DFT results

Compound	Symmetry	Case	Method	Result
Cd4ZnTe5	R3m	Li on Zn's site	HSE06	transition level above valence band (0/-1) 0.06 eV; transition level below conduction band (0/-1) 1.51 eV
calcium ferrite-type SrIn2O4	-	(001) facet, top layer O, then O and Sr, from the bulk band edges	HSE06	electron affinity 3.20 eV
Sr2NbMoO6	C2/m	(11-1) facet, top layer O, then NbMoO2, from the bulk band edges	r²SCAN+U	ionization potential 4.02 eV
mullite-type Bi2Al4O9	-	(100) facet, top layer Bi, then AlO2, from the bulk band edges	r²SCAN	ionization potential 5.09 eV
Ba2UO2(PO4)2	P-1	(01-1) surface, ending in O over 2 O, from the bulk band edges	HSE06	electron affinity 3.49 eV
C4H4BrCsN2O3	P21/c	(111) facet, top layer H, then OHBr	r²SCAN+rVV10	computed gap at face 2.65 eV
C12H10MgO5S	C2/c	-	r²SCAN+rVV10	nearest neighbours (H–O) 0.98 Å; nearest neighbours (H–C) 1.08 Å; nearest neighbours (C–O) 1.33 Å; nearest neighbours (C–C) 1.38 Å; nearest neighbours (O–S) 1.45 Å; nearest neighbours (Mg–O) 1.99 Å
BaCa2P2	P-3m1	(10-10) facet, top layer a half layer of Ba, then CaP	r²SCAN+rVV10	outer atoms move out from slab middle (Ba) -0.31 Å